SiTi$_{8}$ (I4/mmm) | r2SCAN, for the best-conducting or the mean polarisation (remark: above a zero of ε1 at 2.07 eV that is too damped to count) | energy of the lowest-lying plasmon mode for the most conducting or the mean polarization: 17.51 eV
Al$_{14}$GeTa$_{2}$Zn$_{3}$ (R-3m), wavelength: 633, thickness: 10 | PBEsol, for the best-conducting or the mean polarisation | energy of the lowest-lying plasmon mode for the most conducting or the mean polarization: 15.95 eV
Cl$_{2}$Sr$_{2}$Te$_{5}$ (Cmcm), wavelength: 633, thickness: 10 | r2SCAN, for the best-conducting or the mean polarisation | energy of the lowest-lying plasmon mode for the most conducting or the mean polarization: 4.05 eV
LiGa3 (P42/mnm) | r2SCAN, for the best-conducting or the mean polarisation | energy of the lowest-lying plasmon mode for the most conducting or the mean polarization: 13.25 eV
SbSc$_{4}$Te$_{3}$ (Pm-3m) | r2SCAN, for the best-conducting or the mean polarisation (remark: above a zero of ε1 at 1.49 eV that is too damped to count) | energy of the lowest-lying plasmon mode for the most conducting or the mean polarization: 16.41 eV
NiSc (Pm-3m) | r2SCAN+rVV10, for the best-conducting or the mean polarisation (remark: above a zero of ε1 at 2.05 eV that is too damped to count) | energy of the lowest-lying plasmon mode for the most conducting or the mean polarization: 13.45 eV
Cu$_{4}$Ge$_{3}$Li$_{7}$MgSi (R3m) | r2SCAN+rVV10, for the best-conducting or the mean polarisation | energy of the lowest-lying plasmon mode for the most conducting or the mean polarization: 2.03 eV
HfMgNi$_{4}$ (F-43m) | r2SCAN, for the best-conducting or the mean polarisation (remark: above a zero of ε1 at 0.32 eV that is too damped to count) | energy of the lowest-lying plasmon mode for the most conducting or the mean polarization: 8.69 eV
In8Hf2O15 (C2/c), wavelength: 633, thickness: 10 | r2SCAN, for the best-conducting or the mean polarisation | energy of the lowest-lying plasmon mode for the most conducting or the mean polarization: 1.47 eV
AlI$_{2}$La$_{2}$ (P-3m1) | r2SCAN, for the best-conducting or the mean polarisation (remark: above a zero of ε1 at 0.44 eV that is too damped to count) | energy of the lowest-lying plasmon mode for the most conducting or the mean polarization: 8.58 eV
Bi$_{3}$Na$_{4}$ (Immm) | r2SCAN, for the best-conducting or the mean polarisation | energy of the lowest-lying plasmon mode for the most conducting or the mean polarization: 3.27 eV
N$_{3}$ScZr$_{2}$ (P6$_{3}$/mmc) | r2SCAN+rVV10, for the best-conducting or the mean polarisation (remark: above a zero of ε1 at 2.52 eV that is too damped to count) | energy of the lowest-lying plasmon mode for the most conducting or the mean polarization: 14.75 eV